Relaxed structures from a DFT study of Zn on Si's site near the interface of amorphous SiO2 on amorphous InGaZnO4

They can include metastable forms and reference structures, such as a clean host or a free molecule. Learned potentials proposed many of the starting structures, and made any amorphous part.

A periodic cell (Ga20In20O150Si34Zn21, charge +1, net moment 1 μB), relaxed in HSE06:
245
Lattice="11 0 0 0 11 0 0 0 26.3236" pbc="T T T"
O 4.757 10.343 0.025
O 6.889 4.57 0.066
Si 9.316 10.09 0.067
O 7.625 9.983 0.158
O 9.763 0.566 0.35
O 6.721 1.917 0.434
O 1.563 7.523 0.532
Zn 8.861 2.167 0.56
O 4.644 3.792 0.582
Zn 0.445 5.836 0.581
Ga 6.281 0.173 0.71
O 2.171 2.529 0.725
O 2.135 10.469 0.825
In 5.398 5.835 0.926
O 9.542 6.08 1.003
O 6.663 7.487 1.11
O 10.001 9.084 1.17
In 8.629 7.635 1.872
Ga 0.943 8.762 1.905
Zn 3.018 3.899 1.973
In 1.929 1.038 2.196
O 9.094 3.228 2.159
O 1.074 4.765 2.191
O 6.065 10.805 2.478
O 4.342 5.444 2.694
Zn 4.632 9.417 2.716
O 2.746 8.497 2.841
Ga 10.72 3.631 2.855
O 0.002 7.525 3.093
O 0.759 10.28 3.141
O 6.026 2.868 3.203
O 0.483 2.038 3.328
Zn 7.886 2.504 3.431
O 3.162 2.563 3.447
O 3.53 10.974 3.355
O 8.181 8.57 3.663
Ga 5.575 4.538 3.802
Zn 3.69 7.029 3.756
Zn 7.441 10.331 3.827
O 7.035 5.643 3.943
Zn 0.826 5.937 3.887
In 5.054 1.24 4.019
Ga 2.266 9.874 4.148
O 8.575 0.87 4.231
O 5.163 8.257 4.273
O 10.378 4.547 4.491
In 10.655 0.643 4.646
Zn 6.874 7.433 4.85
In 9.984 8.202 4.772
O 2.437 6.171 4.956
Ga 2.567 2.222 5.168
O 6.216 10.943 5.266
O 1.742 0.586 5.418
In 8.435 4.947 5.365
O 4.789 4.591 5.468
O 7.317 3.186 5.623
O 2.634 9.058 5.71
O 10.439 9.899 5.749
O 8.645 6.957 5.837
O 4.258 1.893 5.928
Zn 5.111 9.386 5.956
O 0.235 7.067 6.102
O 1.877 3.59 6.237
O 10.118 1.879 6.302
Zn 10.886 3.671 6.305
Ga 3.169 4.975 6.275
In 7.932 1.242 6.35
Ga 1.955 7.543 6.492
Ga 5.668 3.519 6.746
O 6.246 8.001 6.942
O 9.463 4.793 7.297
In 2.018 10.514 7.258
O 3.196 6.45 7.404
Ga 10.004 6.66 7.455
O 6.154 1.85 7.617
Zn 9.967 9.887 7.63
O 4.264 10.172 7.556
O 8.073 10.561 7.613
Ga 4.53 0.993 7.677
O 6.536 4.917 7.735
O 3.995 3.932 7.916
Zn 5.354 6.609 8.044
Ga 7.51 8.825 7.998
O 1.648 8.627 8.176
O 2.773 1.274 8.258
Zn 10.409 1.686 8.311
O 9.226 8.14 8.27
O 8.531 2.221 8.45
Ga 2.443 3.053 8.51
O 0.323 10.983 8.453
Ga 7.964 4.028 8.611
O 0.603 3.267 8.75
O 0.401 6.176 8.712
Ga 6.923 1.391 9.38
In 2.289 6.98 9.371
O 4.394 7.629 9.489
Ga 10.779 4.712 9.589
O 5.093 0.684 9.678
O 6.851 9.023 9.726
In 4.761 9.617 9.685
O 6.718 3.221 9.934
Zn 4.964 4.134 9.872
O 8.948 4.944 9.919
Zn 0.908 9.641 9.943
O 3.204 3.059 10.291
O 3.392 5.633 10.577
O 6.182 5.88 10.623
O 2.854 10.128 10.729
O 7.678 0.612 10.908
In 3.152 1.129 10.944
O 10.27 10.25 10.852
O 1.381 8.007 11.077
In 8.334 9.538 11.072
Ga 7.904 5.805 11.244
O 0.53 4.972 11.26
Ga 4.73 6.756 11.28
O 9.761 2.459 11.403
Zn 2.376 4.299 11.534
O 8.882 7.302 11.733
Ga 10.551 0.835 11.773
In 7.748 2.588 11.815
O 1.255 1.528 11.943
O 4.7 8.528 12.032
O 5.683 2.622 12.268
In 0.141 6.889 12.291
Zn 10.618 3.775 12.532
O 7.706 4.578 12.622
In 2.632 8.901 12.68
O 3.621 1.216 13.035
O 4.448 5.707 13.065
O 7.499 9.321 13.145
O 9.911 0.017 13.377
O 2.141 6.876 13.436
Ga 5.645 9.431 13.378
O 5.962 0.279 13.507
Si 5.115 1.674 13.477
O 2.375 4.157 13.478
O 10.353 5.449 13.574
O 10.46 8.401 13.626
In 5.917 4.33 13.684
Zn 8.593 7.76 13.718
O 1.401 10.167 13.762
Zn 7.931 0.171 13.892
Si 3.032 5.604 13.934
In 1.856 1.966 13.961
O 8.234 2.075 14.036
O 10.864 2.702 14.146
O 6.578 7.034 14.125
Si 10.857 9.883 14.114
O 4.219 9.209 14.538
O 5.203 2.69 14.716
Si 9.472 2.571 14.97
O 6.439 6.043 14.955
Si 9.958 5.422 15.123
O 9.023 6.73 15.386
O 9.096 4.084 15.489
O 3.395 5.593 15.518
O 10.375 10.04 15.669
O 2.204 1.629 15.876
O 0.23 5.495 16.088
Si 4.34 9.598 16.13
O 9.756 1.584 16.216
O 5.482 10.742 16.192
O 7.952 10.798 16.496
Si 9.565 0.038 16.647
Zn 7.739 6.457 16.623
O 3.013 10.243 16.776
O 4.968 8.332 16.899
O 4.584 3.885 17.116
Si 3.532 5.101 17.069
Si 2.613 0.802 17.161
Si 6.564 0.256 17.262
O 6.405 1.856 17.433
O 2.079 4.668 17.649
Si 0.639 5.397 17.637
O 3.876 1.472 17.942
Si 5.037 2.587 17.963
O 6.627 6.417 17.953
O 4.037 6.276 18.057
Si 5.306 7.288 18.107
O 1.408 0.781 18.238
O 0.715 6.917 18.206
O 10.009 10.753 18.153
O 10.529 4.578 18.486
O 6.419 10.544 18.704
Si 0.025 0.67 19.032
O 10.226 2.062 19.206
O 5.369 3.084 19.467
O 5.591 8.155 19.452
O 2.626 8.225 19.56
Si 10.342 3.565 19.743
Si 1.244 7.387 19.655
Si 5.805 9.691 19.936
O 0.191 8.356 20.418
O 4.301 10.087 20.404
O 0.271 0.001 20.463
O 3.107 3.892 20.501
O 1.509 6.053 20.51
O 0.626 3.603 20.694
Si 4.695 3.836 20.711
O 9.069 3.999 20.656
O 5.163 5.384 20.847
Si 3.323 8.888 20.875
Si 1.799 4.592 21.103
O 6.712 9.877 21.247
Si 0.585 9.671 21.306
O 4.018 7.704 21.747
O 2.14 9.563 21.734
O 5.006 3.035 22.07
Si 4.967 6.437 22.06
Si 8.818 3.937 22.256
O 6.443 6.958 22.392
O 7.571 2.98 22.569
O 1.899 4.775 22.697
O 10.783 9.748 22.677
O 8.848 8.026 22.822
Si 6.742 10.386 22.801
O 8.511 5.402 22.916
O 6.056 0.84 22.968
Si 6.128 2.437 23.05
O 10.168 3.452 22.995
O 8.323 10.601 23.118
Si 7.821 6.85 23.179
O 4.345 5.602 23.329
Si 9.401 9.443 23.399
O 6.083 9.346 23.821
Si 2.905 5.093 23.904
O 5.802 2.938 24.556
Si 10.559 3.489 24.567
O 0.723 2.405 24.839
O 2.96 3.723 24.783
O 2.357 6.367 24.755
O 7.553 6.872 24.79
O 9.68 9.377 24.981
O 2.965 0.949 25.116
O 2.829 9.114 25.083
O 10.875 4.978 25.169
O 9.122 3.222 25.311
Si 2.236 2.398 25.428
In 6.197 8.454 25.611
In 8.694 5.294 25.665
Si 2.756 7.608 25.717
Si 3.156 10.508 25.888
Si 5.958 3.243 26.131
O 4.31 7.311 26.191

A periodic cell (Ga20In20O150Si34Zn21, charge +1, net moment 1 μB), relaxed in HSE06:
245
Lattice="11 0 0 0 11 0 0 0 26.3236" pbc="T T T"
O 6.874 4.563 0.03
Si 9.314 10.088 0.048
O 4.761 10.338 0.023
O 7.622 9.981 0.149
O 9.763 0.563 0.327
O 6.723 1.914 0.455
O 1.563 7.526 0.529
Zn 8.863 2.158 0.567
O 4.641 3.784 0.582
Zn 0.449 5.838 0.558
Ga 6.283 0.168 0.723
O 2.167 2.53 0.72
O 2.139 10.466 0.837
In 5.396 5.829 0.92
O 9.547 6.09 0.979
O 6.65 7.486 1.111
O 10.004 9.083 1.147
In 8.626 7.634 1.858
Ga 0.943 8.77 1.905
Zn 3.023 3.898 1.975
O 9.091 3.268 2.124
In 1.946 1.046 2.2
O 1.088 4.782 2.168
O 6.066 10.801 2.489
O 4.34 5.452 2.692
Zn 4.641 9.418 2.738
Ga 10.721 3.653 2.822
O 2.745 8.501 2.848
O 10.992 7.551 3.096
O 6.003 2.879 3.196
O 0.75 10.277 3.164
O 0.468 2.048 3.284
O 3.158 2.542 3.43
Zn 7.874 2.575 3.41
O 3.541 10.972 3.374
O 8.169 8.579 3.634
Ga 5.584 4.554 3.802
Zn 3.695 7.031 3.762
Zn 7.482 10.36 3.815
O 7.04 5.671 3.915
Zn 0.839 5.963 3.852
In 5.067 1.243 4.049
O 8.565 0.937 4.18
Ga 2.273 9.88 4.155
O 5.157 8.269 4.301
O 10.365 4.611 4.428
In 10.642 0.665 4.611
Zn 6.881 7.457 4.832
In 9.967 8.248 4.768
O 2.421 6.207 4.964
Ga 2.55 2.208 5.155
O 6.278 10.953 5.285
O 1.7 0.577 5.432
In 8.438 4.986 5.357
O 4.799 4.611 5.459
O 7.334 3.233 5.582
O 2.619 9.089 5.731
O 10.081 10.01 5.74
O 8.642 6.985 5.837
O 4.209 1.819 5.935
Zn 5.148 9.409 5.974
O 1.835 3.624 6.096
O 0.228 7.195 6.127
O 10.143 1.935 6.236
Zn 10.893 3.731 6.202
In 7.96 1.285 6.306
Ga 3.152 4.964 6.266
Ga 1.974 7.559 6.494
Ga 5.671 3.574 6.776
O 6.264 8.033 6.971
O 9.523 4.829 7.27
In 2.099 10.559 7.29
O 3.186 6.464 7.407
Ga 10 6.715 7.452
O 6.191 1.918 7.568
O 4.285 10.185 7.567
Ga 4.606 1.004 7.725
O 6.591 4.935 7.738
Zn 9.934 9.984 7.669
O 3.949 3.959 7.792
O 7.924 10.714 7.865
Zn 5.366 6.566 8.017
Ga 7.488 8.862 8.061
Zn 10.54 1.779 8.223
O 9.225 8.228 8.245
O 1.703 8.677 8.226
O 0.358 0.034 8.4
O 2.857 1.296 8.406
O 8.642 2.227 8.362
Ga 2.563 3.1 8.609
Ga 8.002 3.991 8.586
O 0.39 6.251 8.729
O 0.725 3.317 8.797
Ga 7.151 1.178 9.248
In 2.311 7.01 9.381
O 4.478 7.573 9.494
O 5.252 0.635 9.633
Ga 10.81 4.753 9.568
In 4.818 9.585 9.719
O 6.88 8.922 9.807
O 6.897 3.067 9.909
O 8.966 4.958 9.871
Zn 0.953 9.623 9.925
O 3.367 3.108 10.379
Zn 5.226 3.828 10.451
O 3.244 5.767 10.743
O 6.141 5.667 10.834
O 2.952 10.12 10.751
O 10.328 10.22 10.801
O 7.795 0.52 10.91
In 3.183 1.122 10.937
O 1.42 8.051 11.126
In 8.408 9.452 11.108
Ga 7.954 5.752 11.238
O 9.829 2.441 11.345
O 0.503 4.972 11.273
Ga 4.719 6.732 11.28
Zn 2.349 4.305 11.566
Ga 10.596 0.81 11.712
O 8.89 7.275 11.697
In 7.822 2.477 11.774
O 1.301 1.509 11.909
O 4.738 8.465 12.076
O 5.73 2.67 12.218
In 0.253 6.873 12.335
Zn 10.535 3.801 12.522
O 7.869 4.492 12.61
In 2.676 8.914 12.723
O 3.658 1.327 13.036
O 4.493 5.606 13.164
O 7.537 9.28 13.181
O 9.915 0.006 13.309
O 5.962 0.27 13.474
Si 5.175 1.71 13.456
O 2.338 4.149 13.502
O 2.194 6.856 13.489
Ga 5.674 9.335 13.47
O 10.349 5.479 13.595
O 10.469 8.39 13.604
In 6.101 4.401 13.713
Zn 8.62 7.683 13.678
Zn 7.934 0.131 13.832
O 1.389 10.188 13.757
In 1.849 1.996 13.937
O 8.227 2.036 13.993
Si 3.054 5.555 13.985
O 10.834 2.701 14.117
Si 10.846 9.885 14.078
O 6.81 6.619 14.162
O 5.883 7.451 14.535
O 4.082 9.359 14.491
O 5.369 2.74 14.681
Si 9.444 2.558 14.936
Si 9.969 5.387 15.143
O 9.04 4.076 15.44
O 9.123 6.747 15.468
O 3.348 5.541 15.58
O 10.325 10.047 15.625
O 2.216 1.818 15.875
O 0.244 5.352 16.1
Si 4.162 9.682 16.097
O 9.712 1.584 16.197
O 5.413 10.707 16.207
O 7.908 10.776 16.465
Si 9.52 0.035 16.613
Zn 7.867 6.642 16.705
O 2.851 10.378 16.707
O 4.605 8.383 16.924
Si 2.53 0.931 17.147
O 4.575 3.849 17.147
Si 3.49 5.034 17.115
Si 6.525 0.218 17.245
O 6.365 1.813 17.443
O 6.38 6.414 17.519
O 2.051 4.566 17.713
Si 0.617 5.299 17.659
O 3.821 1.473 17.979
Si 5.015 2.553 17.995
Si 5.143 7.3 17.997
O 3.946 6.219 18.117
O 9.972 10.745 18.118
O 1.299 0.937 18.192
O 0.67 6.835 18.193
O 10.476 4.513 18.498
O 6.429 10.492 18.683
Si 10.956 0.678 19.017
O 10.096 2.019 19.284
O 5.654 8.078 19.338
O 5.363 3.034 19.498
O 2.588 8.162 19.526
Si 1.206 7.328 19.634
Si 10.288 3.53 19.779
Si 5.805 9.609 19.884
O 4.289 9.996 20.313
O 0.16 8.313 20.386
O 0.281 10.953 20.403
O 3.092 3.867 20.516
O 1.462 6.005 20.507
O 0.605 3.549 20.688
Si 4.679 3.796 20.731
O 9.041 4.026 20.693
O 5.178 5.335 20.849
Si 3.299 8.829 20.829
Si 1.771 4.55 21.107
O 6.675 9.792 21.22
Si 0.57 9.631 21.264
O 4.024 7.66 21.691
O 2.127 9.515 21.692
Si 4.965 6.399 22.048
O 4.974 3.004 22.096
Si 8.791 3.918 22.291
O 6.438 6.923 22.388
O 7.546 2.953 22.583
O 10.768 9.723 22.635
O 1.87 4.752 22.698
O 8.845 7.99 22.816
Si 6.721 10.338 22.765
O 6.04 0.796 22.919
O 10.153 3.426 22.998
O 8.486 5.371 22.982
Si 6.107 2.391 23.055
O 8.305 10.564 23.059
Si 7.803 6.835 23.2
O 4.321 5.585 23.314
Si 9.391 9.421 23.37
O 6.074 9.312 23.804
Si 2.882 5.084 23.899
O 5.782 2.865 24.569
Si 10.556 3.47 24.57
O 2.343 6.369 24.741
O 0.722 2.388 24.832
O 2.952 3.72 24.782
O 7.538 6.882 24.806
O 9.669 9.386 24.952
O 2.965 0.942 25.119
O 2.826 9.114 25.084
O 10.878 4.962 25.159
O 9.12 3.209 25.312
Si 2.233 2.392 25.428
In 6.182 8.457 25.617
In 8.69 5.281 25.658
Si 2.751 7.604 25.711
Si 3.157 10.504 25.894
Si 5.95 3.224 26.133
O 4.304 7.299 26.177

A periodic cell (Ga20In20O150Si34Zn21), relaxed in HSE06:
245
Lattice="11 0 0 0 11 0 0 0 26.3236" pbc="T T T"
O 6.862 4.564 0.03
O 4.748 10.341 0.021
O 7.607 9.978 0.141
Si 9.3 10.082 0.05
O 9.742 0.561 0.319
O 6.707 1.913 0.442
O 1.549 7.527 0.53
Zn 8.845 2.156 0.584
O 4.627 3.789 0.581
Zn 0.44 5.835 0.559
Ga 6.272 0.168 0.717
O 2.163 2.524 0.715
O 2.129 10.467 0.83
In 5.387 5.829 0.928
O 9.537 6.089 0.972
O 6.644 7.483 1.113
O 9.987 9.084 1.154
In 8.621 7.626 1.867
Ga 0.94 8.761 1.915
Zn 3.011 3.897 1.977
O 9.07 3.271 2.132
In 1.947 1.043 2.199
O 1.081 4.777 2.16
O 6.068 10.792 2.48
O 4.329 5.448 2.692
Zn 4.644 9.409 2.739
Ga 10.71 3.65 2.815
O 2.74 8.497 2.846
O 10.982 7.541 3.093
O 5.992 2.872 3.174
O 0.752 10.27 3.159
O 0.448 2.035 3.252
O 3.146 2.532 3.418
Zn 7.868 2.585 3.445
O 3.546 10.964 3.362
O 8.165 8.571 3.635
Ga 5.579 4.543 3.797
Zn 3.688 7.029 3.769
Zn 7.484 10.352 3.808
O 7.031 5.666 3.905
Zn 0.834 5.956 3.862
In 5.074 1.233 4.042
O 8.568 0.924 4.171
Ga 2.275 9.883 4.157
O 5.154 8.259 4.294
O 10.359 4.611 4.412
In 10.648 0.658 4.602
Zn 6.876 7.448 4.844
In 9.965 8.239 4.773
O 2.418 6.203 4.961
Ga 2.564 2.204 5.155
O 6.276 10.936 5.271
O 1.716 0.567 5.411
O 4.791 4.597 5.448
In 8.43 4.983 5.356
O 7.344 3.213 5.538
O 2.618 9.078 5.725
O 10.095 10.004 5.731
O 8.639 6.981 5.825
O 4.226 1.822 5.921
Zn 5.147 9.396 5.974
O 1.833 3.628 6.058
O 0.232 7.185 6.124
O 10.159 1.932 6.216
Zn 10.899 3.73 6.19
In 7.976 1.276 6.297
Ga 3.148 4.96 6.267
Ga 1.974 7.558 6.511
Ga 5.649 3.551 6.767
O 6.27 8.011 6.953
O 9.534 4.822 7.232
In 2.116 10.551 7.287
O 3.194 6.459 7.402
O 6.199 1.9 7.541
Ga 10.02 6.693 7.462
O 4.294 10.164 7.562
Ga 4.622 0.976 7.736
O 6.6 4.919 7.693
Zn 9.954 9.974 7.667
O 3.943 3.947 7.782
O 7.94 10.7 7.835
Zn 5.376 6.554 8.037
Ga 7.498 8.849 8.036
Zn 10.556 1.777 8.214
O 9.238 8.217 8.222
O 1.713 8.667 8.226
O 8.652 2.216 8.327
O 0.374 0.034 8.372
O 2.873 1.289 8.369
Ga 2.582 3.078 8.638
Ga 8.001 3.977 8.565
O 0.413 6.226 8.72
O 0.742 3.311 8.791
Ga 7.162 1.164 9.226
In 2.334 7 9.394
O 4.491 7.552 9.509
O 5.277 0.611 9.618
Ga 10.824 4.737 9.584
O 8.975 4.969 9.809
O 6.905 8.913 9.779
In 4.847 9.558 9.771
O 6.897 3.05 9.866
Zn 0.998 9.625 9.944
O 3.381 3.084 10.391
Zn 5.244 3.811 10.48
O 3.257 5.724 10.728
O 6.155 5.646 10.814
O 2.982 10.132 10.77
O 10.37 10.251 10.768
O 7.828 0.513 10.867
In 3.234 1.12 11.024
O 1.458 8.046 11.125
In 8.459 9.442 11.066
Ga 7.978 5.776 11.196
O 9.865 2.459 11.301
O 0.49 4.968 11.29
Ga 4.725 6.682 11.341
Zn 2.332 4.29 11.576
O 8.972 7.281 11.588
Ga 10.634 0.839 11.697
In 7.847 2.463 11.728
O 1.339 1.52 11.926
O 4.752 8.439 12.079
O 5.766 2.664 12.194
In 0.257 6.883 12.335
Zn 10.412 3.865 12.547
O 7.974 4.46 12.509
In 2.705 8.908 12.76
O 3.69 1.403 13.095
O 4.475 5.614 13.139
O 7.579 9.305 13.067
O 9.944 0.037 13.275
O 5.963 0.275 13.519
Si 5.235 1.745 13.482
O 2.328 4.17 13.515
O 2.192 6.87 13.495
Ga 5.739 9.171 13.531
O 10.321 5.534 13.621
Zn 8.628 7.66 13.598
O 10.47 8.423 13.557
Zn 7.93 0.14 13.721
In 6.194 4.498 13.669
O 6.887 6.579 13.744
O 1.404 10.189 13.763
O 8.241 2.037 13.94
In 1.841 2.052 13.953
Si 3.056 5.571 13.984
O 10.819 2.729 14.108
Si 10.85 9.905 14.055
O 4.103 9.33 14.507
O 6.193 7.541 14.595
O 5.462 2.836 14.654
Si 9.421 2.583 14.915
Si 9.846 5.469 15.16
O 8.978 4.096 15.392
O 8.996 6.814 15.425
O 3.364 5.572 15.577
O 10.305 10.076 15.594
O 2.212 1.839 15.889
O 0.125 5.427 16.121
Si 4.155 9.672 16.108
O 9.668 1.604 16.181
Zn 7.336 6.994 16.167
O 5.401 10.698 16.238
O 7.895 10.765 16.52
Si 9.502 0.049 16.598
O 2.839 10.387 16.696
O 4.568 8.382 16.964
Si 2.531 0.937 17.148
O 4.532 3.848 17.148
Si 3.464 5.051 17.112
Si 6.509 0.216 17.272
O 6.353 1.816 17.455
O 6.426 6.51 17.598
O 2.002 4.603 17.662
Si 0.565 5.343 17.651
O 3.821 1.47 17.988
Si 5.003 2.564 17.992
Si 5.126 7.299 18.042
O 3.927 6.209 18.142
O 9.992 10.762 18.095
O 1.312 0.954 18.208
O 0.666 6.865 18.214
O 10.473 4.531 18.526
O 6.385 10.503 18.719
Si 10.958 0.688 19.009
O 10.096 2.026 19.288
O 5.553 8.094 19.409
O 5.351 3.056 19.497
O 2.572 8.186 19.567
Si 1.192 7.341 19.655
Si 10.276 3.539 19.783
Si 5.763 9.624 19.919
O 0.142 8.315 20.419
O 4.261 10.034 20.391
O 0.273 10.957 20.397
O 3.069 3.864 20.509
O 1.454 6.017 20.527
O 0.581 3.558 20.715
Si 4.657 3.81 20.724
O 9.021 4.015 20.701
O 5.136 5.354 20.86
Si 3.276 8.848 20.873
Si 1.755 4.555 21.109
O 6.658 9.801 21.243
Si 0.547 9.645 21.275
O 3.988 7.675 21.747
O 2.095 9.527 21.733
O 4.957 3.016 22.091
Si 4.941 6.412 22.063
Si 8.774 3.916 22.294
O 6.421 6.927 22.394
O 7.528 2.955 22.595
O 10.727 9.761 22.635
O 1.87 4.751 22.703
O 8.827 7.998 22.819
Si 6.688 10.344 22.784
O 6.009 0.804 22.934
O 10.132 3.421 23.009
O 8.473 5.372 22.986
Si 6.082 2.4 23.055
O 8.267 10.568 23.103
Si 7.789 6.837 23.198
O 4.319 5.588 23.337
Si 9.365 9.428 23.38
O 6.031 9.317 23.817
Si 2.877 5.082 23.905
O 5.757 2.879 24.567
Si 10.543 3.466 24.576
O 0.71 2.384 24.833
O 2.941 3.715 24.783
O 2.332 6.363 24.752
O 7.526 6.883 24.806
O 9.662 9.374 24.959
O 2.952 0.938 25.109
O 2.816 9.109 25.083
O 10.867 4.959 25.159
O 9.111 3.208 25.327
Si 2.223 2.387 25.425
In 6.169 8.453 25.621
In 8.677 5.281 25.655
Si 2.74 7.603 25.715
Si 3.147 10.503 25.89
Si 5.935 3.228 26.132
O 4.292 7.299 26.186

A periodic cell (Ga20In20O150Si34Zn21), relaxed in HSE06:
245
Lattice="11 0 0 0 11 0 0 0 26.3236" pbc="T T T"
O 6.852 4.57 0.03
O 4.739 10.347 0.021
O 7.597 9.984 0.142
Si 9.29 10.088 0.051
O 9.732 0.567 0.32
O 6.697 1.919 0.443
O 1.539 7.533 0.531
Zn 8.836 2.162 0.585
O 4.617 3.795 0.582
Zn 0.43 5.841 0.56
Ga 6.262 0.174 0.719
O 2.153 2.53 0.716
O 2.12 10.473 0.831
In 5.377 5.834 0.929
O 9.527 6.095 0.973
O 6.633 7.489 1.113
O 9.977 9.09 1.155
In 8.61 7.632 1.868
Ga 0.93 8.767 1.917
Zn 3.001 3.903 1.979
O 9.06 3.277 2.133
In 1.937 1.048 2.2
O 1.071 4.783 2.162
O 6.058 10.798 2.481
O 4.319 5.454 2.693
Zn 4.634 9.414 2.741
Ga 10.7 3.655 2.816
O 2.73 8.503 2.847
O 10.972 7.547 3.094
O 5.982 2.877 3.176
O 0.742 10.275 3.16
O 0.437 2.041 3.253
O 3.136 2.538 3.419
Zn 7.858 2.591 3.445
O 3.536 10.97 3.364
O 8.155 8.577 3.636
Ga 5.569 4.549 3.798
Zn 3.678 7.034 3.77
Zn 7.474 10.358 3.81
O 7.021 5.671 3.907
Zn 0.823 5.961 3.864
In 5.064 1.239 4.045
O 8.558 0.93 4.172
Ga 2.265 9.889 4.159
O 5.144 8.265 4.296
O 10.349 4.617 4.414
In 10.638 0.664 4.604
Zn 6.866 7.453 4.846
In 9.955 8.245 4.774
O 2.408 6.209 4.963
Ga 2.554 2.209 5.157
O 6.266 10.941 5.272
O 1.705 0.573 5.413
O 4.781 4.603 5.45
In 8.42 4.989 5.357
O 7.334 3.218 5.54
O 2.608 9.084 5.727
O 10.085 10.009 5.733
O 8.628 6.986 5.827
O 4.216 1.827 5.923
Zn 5.137 9.402 5.976
O 1.823 3.634 6.06
O 0.221 7.191 6.126
O 10.149 1.938 6.218
Zn 10.889 3.736 6.192
In 7.966 1.282 6.299
Ga 3.138 4.966 6.269
Ga 1.964 7.564 6.513
Ga 5.639 3.557 6.769
O 6.26 8.017 6.956
O 9.524 4.828 7.234
In 2.106 10.557 7.289
O 3.184 6.465 7.404
O 6.189 1.905 7.543
Ga 10.01 6.699 7.464
O 4.284 10.17 7.564
Ga 4.612 0.982 7.739
O 6.59 4.925 7.695
Zn 9.944 9.979 7.669
O 3.933 3.953 7.784
O 7.93 10.705 7.837
Zn 5.366 6.56 8.04
Ga 7.488 8.855 8.038
Zn 10.546 1.783 8.216
O 9.228 8.223 8.224
O 1.703 8.673 8.228
O 8.642 2.222 8.329
O 0.364 0.04 8.374
O 2.862 1.294 8.371
Ga 2.572 3.084 8.64
Ga 7.991 3.983 8.567
O 0.403 6.232 8.722
O 0.732 3.317 8.793
Ga 7.152 1.17 9.228
In 2.324 7.006 9.396
O 4.481 7.558 9.511
O 5.266 0.617 9.62
Ga 10.814 4.743 9.586
O 8.965 4.975 9.811
O 6.895 8.919 9.782
In 4.837 9.564 9.773
O 6.887 3.056 9.868
Zn 0.988 9.631 9.946
O 3.37 3.09 10.393
Zn 5.233 3.817 10.482
O 3.247 5.73 10.73
O 6.145 5.652 10.816
O 2.972 10.137 10.773
O 10.359 10.257 10.77
O 7.817 0.518 10.869
In 3.224 1.126 11.026
O 1.448 8.052 11.127
In 8.449 9.449 11.068
Ga 7.968 5.782 11.198
O 9.854 2.465 11.303
O 0.48 4.974 11.292
Ga 4.715 6.688 11.343
Zn 2.321 4.295 11.578
O 8.962 7.287 11.59
Ga 10.623 0.845 11.699
In 7.837 2.468 11.73
O 1.329 1.526 11.928
O 4.743 8.445 12.081
O 5.756 2.67 12.195
In 0.247 6.889 12.336
Zn 10.402 3.871 12.548
O 7.964 4.466 12.511
In 2.695 8.914 12.761
O 3.68 1.408 13.096
O 4.465 5.62 13.14
O 7.569 9.311 13.07
O 9.934 0.043 13.277
O 5.953 0.28 13.521
Si 5.225 1.751 13.484
O 2.318 4.175 13.517
O 2.182 6.876 13.497
Ga 5.729 9.176 13.532
O 10.311 5.54 13.623
Zn 8.618 7.666 13.601
O 10.46 8.429 13.559
Zn 7.92 0.146 13.724
In 6.184 4.503 13.671
O 6.877 6.584 13.748
O 1.394 10.196 13.765
O 8.23 2.042 13.942
In 1.831 2.057 13.955
Si 3.046 5.576 13.986
O 10.809 2.736 14.11
Si 10.84 9.911 14.057
O 4.093 9.335 14.508
O 6.183 7.547 14.597
O 5.452 2.842 14.656
Si 9.411 2.59 14.917
Si 9.836 5.475 15.161
O 8.968 4.102 15.393
O 8.986 6.82 15.428
O 3.354 5.578 15.579
O 10.295 10.083 15.595
O 2.2 1.844 15.891
O 0.115 5.433 16.122
Si 4.145 9.677 16.109
O 9.659 1.61 16.182
Zn 7.326 6.999 16.169
O 5.391 10.703 16.239
O 7.885 10.771 16.52
Si 9.492 0.055 16.599
O 2.828 10.392 16.697
O 4.558 8.387 16.965
Si 2.52 0.942 17.149
O 4.521 3.853 17.149
Si 3.454 5.056 17.113
Si 6.499 0.222 17.273
O 6.342 1.821 17.456
O 6.415 6.514 17.599
O 1.992 4.609 17.664
Si 0.555 5.348 17.652
O 3.811 1.475 17.988
Si 4.993 2.569 17.993
Si 5.116 7.304 18.044
O 3.917 6.214 18.144
O 9.981 10.768 18.096
O 1.302 0.959 18.21
O 0.657 6.871 18.215
O 10.463 4.537 18.527
O 6.376 10.508 18.719
Si 10.947 0.694 19.01
O 10.086 2.032 19.288
O 5.544 8.1 19.41
O 5.34 3.061 19.497
O 2.562 8.192 19.567
Si 1.183 7.347 19.656
Si 10.266 3.545 19.784
Si 5.753 9.629 19.919
O 0.133 8.32 20.42
O 4.252 10.04 20.39
O 0.261 10.963 20.399
O 3.059 3.869 20.51
O 1.446 6.022 20.527
O 0.571 3.564 20.715
Si 4.646 3.816 20.725
O 9.011 4.021 20.702
O 5.124 5.36 20.861
Si 3.267 8.855 20.873
Si 1.745 4.561 21.11
O 6.649 9.807 21.244
Si 0.537 9.651 21.276
O 3.978 7.681 21.748
O 2.085 9.534 21.733
O 4.948 3.022 22.092
Si 4.93 6.418 22.064
Si 8.764 3.922 22.295
O 6.411 6.933 22.394
O 7.518 2.96 22.596
O 10.718 9.765 22.637
O 1.86 4.757 22.704
O 8.817 8.003 22.82
Si 6.679 10.35 22.784
O 6 0.81 22.934
O 10.122 3.427 23.009
O 8.463 5.378 22.987
Si 6.073 2.405 23.056
O 8.258 10.574 23.104
Si 7.779 6.842 23.199
O 4.309 5.594 23.337
Si 9.355 9.434 23.381
O 6.022 9.323 23.817
Si 2.866 5.088 23.906
O 5.747 2.884 24.568
Si 10.533 3.472 24.577
O 0.7 2.39 24.834
O 2.931 3.721 24.785
O 2.321 6.369 24.752
O 7.515 6.889 24.807
O 9.652 9.379 24.96
O 2.943 0.944 25.11
O 2.806 9.116 25.084
O 10.857 4.965 25.16
O 9.101 3.214 25.328
Si 2.213 2.393 25.427
In 6.159 8.459 25.622
In 8.667 5.287 25.655
Si 2.73 7.609 25.716
Si 3.137 10.509 25.891
Si 5.925 3.234 26.133
O 4.282 7.305 26.186
